Within GGA-PBEsol, the (010) Na2ZrSe3 surface (space group C2/m) (12.0 Å thin film) is found to have a surface energy σ of 0.7 J/m^2.

the (10-10) SrAu3 surface (space group R-3m) (12.1 Å thin film) was studied in GGA-PBEsol, where its surface energy σ equals 0.9 J/m^2.

The (001) surface of Hf6Fe5Co (space group Immm) (19.8 Å film) was studied in GGA-PBEsol, where its surface energy σ equals 2.4 J/m^2.

the (010) Y6ZnSe5 surface (space group C2/m) (12.1 Å thin film) was studied in r2SCAN+SOC (remark: doubtful: it includes the strain energy of another functional's geometry), where its surface energy σ equals 0.9 J/m^2.

the (001) MnPt3Cu surface (space group Cmcm) (7.7 Å thin film) was studied in SevenNet-0 (machine-learned potential) (remark: not the ground state), where its surface energy σ equals 1.5 J/m^2.

Within HSE, the (010) Ca2AuGe2 surface (space group C2/m) (6.6 Å thin film) (remark: doubtful: it includes the strain energy of another functional's geometry) is found to have a surface energy σ of 1.1 J/m^2.

The (100) surface of beta-RbCrCl3 (space group C2/m) (12.0 Å film) was studied in SOGGA (remark: not the ground state; doubtful: it includes the strain energy of another functional's geometry), where its surface energy σ equals 0.1 J/m^2.

Within LDA, the (001) Pt6Pd5Ga surface (space group Immm) (11.7 Å thin film) (remark: doubtful: it includes the strain energy of another functional's geometry) is found to have a surface energy σ of 2.4 J/m^2.

Within GGA-PBEsol, the (110) CaZn surface (space group Pm-3m) (20.4 Å thin film) is found to have a surface energy σ of 0.7 J/m^2.

Within N12, the (110) In3NP2 surface (space group Cmc2_1) (7.7 Å thin film) (remark: doubtful: it includes the strain energy of another functional's geometry) is found to have a surface energy σ of 0.5 J/m^2.

Within GGA-PBEsol, the (001) Ta2WC3 surface (space group I4/mmm) (6.6 Å thin film) is found to have a surface energy σ of 1.7 J/m^2.

Within HSE, the (010) surface of Hf3Pt2PdZnIn2 (space group Amm2) (6.4 Å film) (remark: doubtful: it includes the strain energy of another functional's geometry) is found to have a surface energy σ of 1.8 J/m^2.